## GdFe4C (space group P6/mmm)
PBE+U results
magnetic moment: 0.03 μB/atom

## potassium dichloroargentate (space group P-3m1)
PW91 results
elastic stiffness c13: 21.33 GPa
elastic stiffness c33: 52.63 GPa
elastic stiffness c44: 7.12 GPa
Poisson's ratio νH in the Hill approximation: 0.394
polycrystalline P-wave velocity: 3.322 km/s
transverse wave speed cT in a polycrystalline solid: 1.391 km/s

## Ga2CS (space group P3m1)
LDA results
calculated direct band gap: 1.304 eV

## CdTeMoO6 (space group P-421m), +2.4% biaxial strain in the (001) plane
PBE+D3(BJ) results
energy relative to the unstrained structure: 7.677 meV per atom
mean in-plane stress σ∥ (positive = tensile): 3.708 GPa